Calculated properties

Within PBEsol, a (001) slab of Pt-Sn compound Pt3Sn4 in C2/m, monoclinic (10.8 Å film) is found to have a density of states within about 0.2 eV of the Fermi level of 0.519 states/eV per atom. Within HSEsol, a neutral Se vacancy (site 3 of 4) in a sheet of Ta3WSe8 (36-atom cell) (remark: doubtful: a label or description may not fit the structure that was computed) is found to have a work function of 5.66 eV. Within B3LYP, NaGaBr4 (sodium gallium bromide) in Pnma, orthorhombic is found to have a calculated widest gap near the Fermi level of 5.129 eV and a calculated gap between filled and empty levels of 5.129 eV. Within r²SCAN+SOC, a (10-10) slab of HfPdAs (hafnium palladium arsenide) in P-62m, hexagonal (11.5 Å film) is found to have a work function of 3.94 eV. Within optB86b-vdW, a (101) slab of LaRu2Sb2 (lanthanum ruthenium antimonide) (about 8 Å thick (on the ordered crystal's own axes), with Bi for the outermost Sb) is found to have a calculated band gap of 0.00 eV. Within N12-SX, an ordered In0.6Al0.4P0.2As0.8(100) slab in Imm2, orthorhombic (6.2 Å film) is found to have an electron affinity of 4.53 eV. Within r2SCAN, a neutral Li interstitial in MgZn7S4Se4 in P3m1 (48-atom cell) (remark: doubtful) is found to have a net spin moment of the cell of 0.000 μB and a largest spin moment on one atom of 0.000 μB. A (100) slab of Ca-Zn-Ga-Al compound CaZn2GaAl in Imm2, orthorhombic (10.2 Å film) was studied in r2SCAN, where its mean distance to the nearest neighbour equals 2.643 Å, its distance between the film's outermost nuclei equals 8.529 Å and its shortest distance between two atoms equals 2.458 Å. Within r²SCAN-L, GdGa2 in P6/mmm is found to have a density of states within about 0.2 eV of the Fermi level of 0.420 states/eV per atom, a mean Fermi velocity of 5.650 10⁵ m/s, a spin polarisation near the Fermi level of -9.84 % and a largest spin moment on one atom of 6.814 μB. a Co(0001) slab in P6/mmm, hexagonal (11.2 Å film) was studied in r2SCAN, where its net moment equals 1.85 μB per atom. ordered YAgSe0.5S0.5Te in Cm, monoclinic was studied in MACE-MPA-0 (machine-learned potential), where its volume equals 27.0 Å³ per atom. A (001) slab of Eu-Pd compound Eu5Pd2 in C2/c, monoclinic (7.6 Å film) was studied in PBEsol, where its surface energy equals 0.83 J/m². Within PET-OMAD-S (machine-learned potential), a neutral vacant N site in CMoNTi in P3, trigonal (36-atom cell, from the pure elements) is found to have a defect formation energy of 2.04 eV. Within r²SCAN+D3(BJ)-ATM, B2C13Mo10Zr10 in P1, triclinic (middle pair) is found to have a density of states within about 0.4 eV of the Fermi level of 0.431 states/eV per atom. Hf4Se9SnTe in Cm, monoclinic was studied in rVV10, where its volume equals 26.8 Å³ per atom. a B2NP(100) slab in Pmn2_1, orthorhombic (4.3 Å film) was studied in MS0, where its electron affinity equals 4.88 eV.